Calculated properties

1. PdPt₅ (P4/mmm): r²SCAN log moment slope with log volume 22.1, hydrostatic bulk modulus 245 GPa
2. SrRu₂As₂ (I4/mmm): r²SCAN elastic constant (C11) 194 GPa, elastic constant (C12) 79.4 GPa, elastic constant (C13) 57.9 GPa, elastic constant (C33) 77.0 GPa, elastic constant (C44) 29.8 GPa, elastic constant (C66) 91.6 GPa
3. FeTiF₆ (P1̄): r2SCAN+U Curie Weiss temperature -6.6 K
4. Rb₃TbHo₂O₆ (C2/m): r²SCAN nearest neighbours (Ho–O) 2.30 Å, nearest neighbours (Tb–O) 2.32 Å, nearest neighbours (Rb–O) 2.90 Å
5. Na₃Ba₂NpO₆ (C2/m): r2SCAN shifted to the HSE06 gap refractive index at long wavelengths 1.82, electronic permittivity 3.30, refractive index at 589 nm 1.85, birefringence at long wavelengths 0.084, birefringence at 589 nm 0.094, Abbe number 28
6. MgFeF₆ (P1̄): r2SCAN+U shifted to the HSE06 gap theoretical onset above band gap 0.74 eV, onset of direct absorption at 10 per μm 3.03 eV, direct absorption at 589 nm 0.00 per μm, efficiency of an ideal solar cell 0.5 μm thick by direct absorption 4.6 %
7. KDySiSe₄ (P2₁): r2SCAN+rVV10 energy of formation -1.43 eV/atom
8. Ag₂AuPS₄ (Fmm2): r2SCAN + SOC valence spin splitting 0.00 meV, valence spin splitting coefficient α 0.14 eV Å, conduction spin splitting 10 meV, conduction spin splitting coefficient α 0.57 eV Å